crystal  symmetry  theory  result
Mg-Rh-Cu-Ga compound MgRhCuGa  Pmmm  DFT-r2SCAN  mean Bader charge (Mg) 1.60 e; mean Bader charge (Rh) -1.25 e; mean Bader charge (Cu) -0.56 e; mean Bader charge (Ga) 0.21 e
GeSeS  Pmm2  r2SCAN+rVV10  mean Bader charge (Ge) 1.21 e; mean Bader charge (Se) -0.50 e; mean Bader charge (S) -0.71 e
ZrNi2Ge2  P4/nmm  DFT-r2SCAN  mean Bader charge (Zr) 1.67 e; mean Bader charge (Ni) -0.54 e; mean Bader charge (Ge) -0.30 e
RhCuZn4  Cmcm  DFT-r2SCAN  mean Bader charge (Rh) -0.71 e; mean Bader charge (Cu) -0.06 e; mean Bader charge (Zn) 0.19 e
BaV2F6  P-31m  r2SCAN+U  mean Bader charge (Ba) 1.76 e; mean Bader charge (V) 1.61 e; mean Bader charge (F) -0.83 e
palladium silicide Pd4Si  P4/nbm  DFT-r2SCAN  mean Bader charge (Pd) -0.29 e; mean Bader charge (Si) 1.14 e
nickel rhodium copper germanide NiRhCuGe  F-43m  DFT-r2SCAN  mean Bader charge (Ni) 0.02 e; mean Bader charge (Rh) -0.51 e; mean Bader charge (Cu) 0.19 e; mean Bader charge (Ge) 0.31 e
Rb2NaU2O7  Cmcm  r2SCAN+U  mean Bader charge (Rb) 0.85 e; mean Bader charge (Na) 0.91 e; mean Bader charge (U) 2.91 e; mean Bader charge (O) -1.21 e
Ti2NiSi2  C2/m  DFT-r2SCAN  mean Bader charge (Ti) 1.34 e; mean Bader charge (Ni) -0.95 e; mean Bader charge (Si) -0.87 e
cadmium rhodium oxide Cd6RhO8  Fm-3m  DFT-r2SCAN  mean Bader charge (Cd) 1.27 e; mean Bader charge (Rh) 1.57 e; mean Bader charge (O) -1.15 e
Sc-Zn-Al compound Sc3Zn3Al2  Cmcm  DFT-r2SCAN  mean Bader charge (Sc) 1.48 e; mean Bader charge (Zn) -1.72 e; mean Bader charge (Al) 0.37 e
niobium chromium phosphide NbCrP  Pnma  DFT-r2SCAN  mean Bader charge (Nb) 1.07 e; mean Bader charge (Cr) 0.54 e; mean Bader charge (P) -1.61 e
magnesium palladium antimonide MgPd2Sb  P4/mmm  DFT-r2SCAN  mean Bader charge (Mg) 1.62 e; mean Bader charge (Pd) -0.80 e; mean Bader charge (Sb) -0.03 e
lithium barium europium oxide LiBaEuO3  Cmcm  DFT-r2SCAN  mean Bader charge (Li) 0.87 e; mean Bader charge (Ba) 1.53 e; mean Bader charge (Eu) 1.96 e; mean Bader charge (O) -1.45 e
Ti3Fe8In  R3m  DFT-r2SCAN  mean Bader charge (Ti) 1.28 e; mean Bader charge (Fe) -0.48 e; mean Bader charge (In) 0.03 e
Y-Ni-Ag compound Y2Ni2Ag  P4/mbm  DFT-r2SCAN  mean Bader charge (Y) 1.60 e; mean Bader charge (Ni) -1.15 e; mean Bader charge (Ag) -0.91 e
V3PtBe8  P3m1  DFT-r2SCAN  mean Bader charge (V) 0.61 e; mean Bader charge (Pt) -3.28 e
MnSbO4  Cmmm  r2SCAN+U  mean Bader charge (Mn) 1.91 e; mean Bader charge (Sb) 3.08 e; mean Bader charge (O) -1.25 e
CrV(P2O7)2  P1  r2SCAN+U  mean Bader charge (Cr) 2.04 e; mean Bader charge (V) 2.50 e; mean Bader charge (P) 3.89 e; mean Bader charge (O) -1.44 e
Mg-Rh-In compound Mg2RhIn  P6_3/mmc  DFT-r2SCAN  mean Bader charge (Mg) 1.49 e; mean Bader charge (Rh) -2.70 e; mean Bader charge (In) -0.28 e
nickel rhodium selenide NiRhSe6  P-1  DFT-r2SCAN  mean Bader charge (Ni) 0.41 e; mean Bader charge (Rh) 0.32 e; mean Bader charge (Se) -0.12 e
SrGeMoO5  C2/c  r2SCAN+U  mean Bader charge (Sr) 1.67 e; mean Bader charge (Ge) 2.45 e; mean Bader charge (Mo) 2.39 e; mean Bader charge (O) -1.30 e
niobium fluoride NbF4  I4/mmm  r2SCAN+rVV10  mean Bader charge (Nb) 2.76 e; mean Bader charge (F) -0.69 e
Y-Ni-Cu compound Y4NiCu3  Pm  DFT-r2SCAN  mean Bader charge (Y) 1.48 e; mean Bader charge (Ni) -1.67 e; mean Bader charge (Cu) -1.42 e